Simulation summary

non-crystalline In-Ga oxide of metal composition In:Ga = 3:1, In atom (bonded to 6 O at 2.10 to 2.41 Å) (the lower in coupling of 2 such), quenched, defect-free, sample ID 4 by r2SCAN meta-GGA (remark: such values missed their lab check, which had only other elements; a learned potential made the glass) -> ¹¹⁵In quadrupolar coupling constant C_Q -136 MHz, quadrupolar asymmetry parameter η_Q 0.47
CHCCHC* dissociation into CCHC* and CH* on Ir(111) by non-spin-polarized r²SCAN+rVV10//rev-vdW-DF2 (remark: the same calculation in rev-vdW-DF2 missed its lab check; these minima needn't be the lowest) -> forward activation energy from the local minimum immediately preceding the transition state 0.088 eV, reverse E_a from the product-side minimum next to the TS 1.197 eV
reaction Al(C2H5)2(Cp)* → Al(C2H5)(Cp)* + C2H5* on Al-terminated Al3Ti(110) by r²SCAN+rVV10//rev-vdW-DF2 (remark: the same calculation in rev-vdW-DF2 missed its lab check; the barrier may be far too high, as the path may not begin at the reactant's lowest pose; the saddle is mainly another motion than the bond's breaking) -> forward activation barrier from the adsorbed reactant 0.66 eV, apparent activation barrier, referenced to the gas-phase reactant -0.47 eV
InGaZnO4 (R3m) with Ce on 11.1% of the Ga sites (1.4×10²¹ cm⁻³), crystal with Ga and Zn in separate layers, periodic array of neutral dopants, at the undoped r2SCAN lattice, no spin-orbit coupling by LAK on r²SCAN geometries (remark: not checked against measurements; dopant states pin the Fermi level, so the carrier count is an estimate) -> lowest majority-spin CBM sublevel shift (doped minus undoped) 0.078 eV, spectral weight of the lowest sublevel of the split conduction band edge (majority spin) 76 %, shift of the second-lowest majority-spin component of the split CBM relative to the undoped CBM 0.787 eV, spectral weight of the second-lowest level into which the conduction band edge splits (majority spin) 15 %
Σ21 (4-21)[11-2] symmetric tilt grain boundary in bcc Nb by r2SCAN meta-GGA (remark: not checked against measurements) -> W_sep (to plain, relaxed crystal faces) 3.73 J/m², work of separation of the perfect crystal along the grain boundary planes 4.93 J/m²
aluminium nitride (space group P6_3mc, No. 186), ordered alloy formed by replacing 1 out of every 8 Al atoms with Sc, wurtzite phase, neutral Al7ScN8 cell with P3m1 symmetry, under uniaxial tensile stress in the [0001] direction by r2SCAN meta-GGA -> σ_true at 1% tensile strain 2.76 GPa, σ_true at 2.5% tensile strain 7.14 GPa, σ_true at 5% tensile strain 14.6 GPa, σ_true at 7.5% tensile strain 22.0 GPa, σ_true at 10% tensile strain 28.8 GPa, σ_true at 12.5% tensile strain 34.0 GPa
bare Mo(110), ordered monolayer of the amine C6H7N (R-NH2 → RNH2*, R = phenyl) by optB88-vdW on rev-vdW-DF2 geometries (remark: this kind of calculation missed its lab check) -> SAM packing density with the lowest energy per adsorbate (3.58 vs 4.09 vs 4.77) 3.58 molecules/nm²
Sc-substituted polar orthorhombic Hf0.5Zr0.5O2 with Sc on 6.25% of cation sites, having compensating vacancies on 1.56% and uncompensated vacancies on 1.56% of its O sites, stress-free, Hf15Zr15Sc2O62 SQS supercell, one configuration by r²SCAN+rVV10 -> mean Born dynamical charge of Sc 3.99 e, mean Born dynamical charge of Hf 5.24 e, mean Born dynamical charge of Zr 5.18 e, mean Born dynamical charge of O -2.65 e
cubic yttrium(III) oxide, Ni substituting for Y, ground-state structure at each charge state q by HSEsol (remark: not checked against measurements) -> relaxation volume for q = -1, E_F at the VBM -7.3 Å3, trace of the relaxation volume tensor for q = -1, E_F at the CBM -11.6 Å3
diamond cubic elemental silicon (space group Fd-3m, No. 227), Sn–Fe defect pair (Sn_Si–Fe_i), charge +1, spin 3/2, about C2v symmetry, nucleus: Si with 4 Si at 2.34 to 2.41 Å and 1 Fe at 2.77 Å, 2.77 Å from the atom with the most spin, mean of 4 alike by HSE06 hybrid DFT (remark: the isotropic part lacks core polarization) -> isotropic hyperfine interaction with the ²⁹Si nucleus -5.09 MHz, ²⁹Si anisotropic HFCC A_aniso (A∥ = A_iso + 2A_aniso) -0.33 MHz
gas-phase dissociative electron attachment e⁻ + ZrCl(OMe)2 → Zr(OMe)2 + Cl⁻ by CCSD(T)//ωB97X-D3(BJ) (remark: not checked against measurements; a ground state's spin is unsure) -> reaction threshold energy from thermochemistry at 0 K 1.90 eV
Rh_i in amorphous Ta36Si14N50, relaxed from the largest voids, site-averaged by r2SCAN meta-GGA (remark: this method missed its lab check; a learned potential made the glass; the glass settled further at some sites; single hops understate the barrier to diffusion) -> minimum single-hop barrier 1.38 eV, solution energy at the saddle point of the lowest-barrier hop, relative to bulk Rh 1.21 eV